First-principles data

Compound & System & Theory & Remark & Result \\
\hline
aqueous cleavage of the Si-O bond of Si(OH)2-O in the ring Si(OH)2O(SiH2O)4 (a cluster model of SiO2) by HF2⁻ with NH4⁺ & microsolvated by 3 additional H2O, c(preassociated etchant) = 1 mol/L, associative path & ωB97M-V/SMD//B3LYP-D4 & this method missed its lab check; the change with temperature is unreliable & Gibbs energy of activation at 80 °C taken as the largest increase from the reactants or any preceding minimum 51.3 kJ/mol; log₁₀(k_TST/s⁻¹) per bond (80 °C, [preassociated etchant] = 1 M) 5.3 \\
aqueous cleavage of the Sn-O bond of Sn(OH)3-OIn(OH)2(H2O) (a cluster model of an oxide of In, Ga, Zn or Sn, such as IGZO or ITO) by acid hydrolysis with H3O⁺ & with 3 extra water molecules treated explicitly, 1 mol L⁻¹ etchant, via hydrolysis & ωB97M-V/SMD//B3LYP-D4 & this method missed its lab check; the change with temperature is unreliable; the metal has fewer neighbors than in many solids, so may react far more easily than its film; the metal may hold too few waters; ωB97M-V's barriers on metals are below measured ones; forms with a further bridge, which can be much lower, were left out & Gibbs energy of activation at 80 °C taken as the largest increase from the reactants or any preceding minimum 57.9 kJ/mol; decadic logarithm of the Eyring–Polanyi rate per bond in s⁻¹ at 80 °C with etchant at 1 mol dm⁻³ 4.3; Gibbs energy of activation at 160 °C taken as the largest increase from the reactants or any preceding minimum 60.1 kJ/mol; decadic logarithm of the Eyring–Polanyi rate per bond in s⁻¹ at 160 °C with etchant at 1 mol dm⁻³ 5.7 \\
splitting of the Si–Si linkage in SiH2F-SiH3 (a molecular model of silicon) by the combined action of HF and H3O⁺ in water & microsolvated by 3 additional H2O, c(preassociated etchant) = 1 mol/L, associative path & ωB97M-V/SMD//B3LYP-D4 & this method missed its lab check; the change with temperature is unreliable & Gibbs energy of activation at 80 °C taken as the largest increase from the reactants or any preceding minimum 125.1 kJ/mol; log₁₀(k_TST/s⁻¹) per bond (80 °C, [preassociated etchant] = 1 M) -5.6 \\
Si–H bond cleavage in SiH(OH)2-H by F⁻ in aqueous solution & explicit solvation by 3 further H2O, 1 mol dm⁻³ etchant, by an associative mechanism & ωB97M-V/SMD//B3LYP-D4 & this method missed its lab check; the change with temperature is unreliable & Gibbs energy of activation at 80 °C taken as the largest increase from the reactants or any preceding minimum 85.3 kJ/mol; decadic logarithm of the Eyring–Polanyi rate per bond in s⁻¹ at 80 °C with etchant at 1 mol dm⁻³ 0.3 \\
splitting of the Si–N linkage of Si(OSiH3)3-NHSiH3 (a molecular model of silicon oxynitride) by the H2PO4⁻ anion in aqueous media & explicit solvation by 3 further H2O, 1 mol dm⁻³ etchant, by an associative mechanism & ωB97M-V/SMD//B3LYP-D4 & this method missed its lab check; the change with temperature is unreliable; ωB97M-V's Si-N barriers are far below those from measured etch rates & Gibbs energy of activation at 80 °C taken as the largest increase from the reactants or any preceding minimum 78.3 kJ/mol; decadic logarithm of the Eyring–Polanyi rate per bond in s⁻¹ at 80 °C with etchant at 1 mol dm⁻³ 1.3; Gibbs energy of activation at 160 °C taken as the largest increase from the reactants or any preceding minimum 97.1 kJ/mol; decadic logarithm of the Eyring–Polanyi rate per bond in s⁻¹ at 160 °C with etchant at 1 mol dm⁻³ 1.2 \\
oxidation of the SiGe model compound SiH(GeH3)(OH)–H at the Si–H bond with HO2⁻ in aqueous solution & 3 additional explicit water molecules, 1 M etchant, stepwise oxidation & ωB97M-V/SMD//B3LYP-D4 & this method missed its lab check; the change with temperature is unreliable; probably too high, as this functional overestimates saddles with a long O-O bond & Gibbs energy of activation at 80 °C taken as the largest increase from the reactants or any preceding minimum 64.3 kJ/mol; decadic logarithm of the Eyring–Polanyi rate per bond in s⁻¹ at 80 °C with etchant at 1 mol dm⁻³ 3.4 \\
the aqueous cleavage of the Si-O bond of SiF2-O in the ring SiF2O(SiH2O) (a cluster model of strained SiO2) by HF with H3O⁺ & 3 further explicit waters, etchant at 1 mol/L, its parts already together, associative path & ωB97M-V/SMD//B3LYP-D4 & this method missed its lab check; the change with temperature is unreliable; rough, as its top isn't a saddle & Gibbs energy of activation at 80 °C taken as the largest increase from the reactants or any preceding minimum 42.2 kJ/mol; log₁₀(k_TST/s⁻¹) per bond (80 °C, [preassociated etchant] = 1 M) 6.6 \\
cleavage of the Si–O bond by aqueous NH2O⁻ in the Si(OSiH3)3-OH cluster model of SiO2 & explicit solvation by 3 further H2O, 1 mol dm⁻³ etchant, by an associative mechanism & ωB97M-V/SMD//B3LYP-D4 & this method missed its lab check; the change with temperature is unreliable & Gibbs energy of activation at 80 °C taken as the largest increase from the reactants or any preceding minimum 85.3 kJ/mol; decadic logarithm of the Eyring–Polanyi rate per bond in s⁻¹ at 80 °C with etchant at 1 mol dm⁻³ 0.2 \\
splitting of the Si–N linkage of Si(OSiH3)(NH2)2-NHSiH3 (a molecular model of silicon oxynitride) by the H2F3⁻ anion in aqueous media & explicit solvation by 3 further H2O, 1 mol dm⁻³ etchant, by an associative mechanism & ωB97M-V/SMD//B3LYP-D4 & this method missed its lab check; the change with temperature is unreliable; probably overstates the barrier, as another protonated group would leave first; ωB97M-V's Si-N barriers are far below those from measured etch rates & Gibbs energy of activation at 80 °C taken as the largest increase from the reactants or any preceding minimum 58.4 kJ/mol; decadic logarithm of the Eyring–Polanyi rate per bond in s⁻¹ at 80 °C with etchant at 1 mol dm⁻³ 4.2 \\
Si–O bond-breaking reaction of H3PO4 with the titanium silicate cluster SiF3-OTi(OH)3 in water & explicit solvation by 3 further H2O, 1 mol dm⁻³ etchant, by an associative mechanism & ωB97M-V/SMD//B3LYP-D4 & this method missed its lab check; the change with temperature is unreliable; the vibrations don't confirm a saddle; the metal has fewer neighbors than in many solids, so may react far more easily than its film; the metal may hold too few waters; forms with a further bridge, which can be much lower, were left out & Gibbs energy of activation at 80 °C taken as the largest increase from the reactants or any preceding minimum 47.2 kJ/mol; decadic logarithm of the Eyring–Polanyi rate per bond in s⁻¹ at 80 °C with etchant at 1 mol dm⁻³ 5.9; Gibbs energy of activation at 160 °C taken as the largest increase from the reactants or any preceding minimum 63.8 kJ/mol; decadic logarithm of the Eyring–Polanyi rate per bond in s⁻¹ at 160 °C with etchant at 1 mol dm⁻³ 5.3 \\
cleavage of the Cd–Te bond by aqueous OH⁻ in the Cd(OH)(H2O)2-TeH cluster model of CdTe & with 3 extra water molecules treated explicitly, 1 mol L⁻¹ etchant, via hydrolysis & ωB97M-V/SMD//B3LYP-D4 & this method missed its lab check; the change with temperature is unreliable; the metal has fewer neighbors than in many solids, so may react far more easily than its film; the metal may hold too few waters; ωB97M-V's barriers on metals are below measured ones & Gibbs energy of activation at 80 °C taken as the largest increase from the reactants or any preceding minimum 55.2 kJ/mol; decadic logarithm of the Eyring–Polanyi rate per bond in s⁻¹ at 80 °C with etchant at 1 mol dm⁻³ 4.7 \\
Si–C bond scission in Si(OSiH3)(OH)2–CH3 (low-k SiCOH cluster model) by HF together with H3O⁺ in water & microsolvated by 3 additional H2O, c(preassociated etchant) = 1 mol/L, associative path & ωB97M-V/SMD//B3LYP-D4 & this method missed its lab check; the change with temperature is unreliable & Gibbs energy of activation at 80 °C taken as the largest increase from the reactants or any preceding minimum 168.3 kJ/mol; log₁₀(k_TST/s⁻¹) per bond (80 °C, [preassociated etchant] = 1 M) -12.0 \\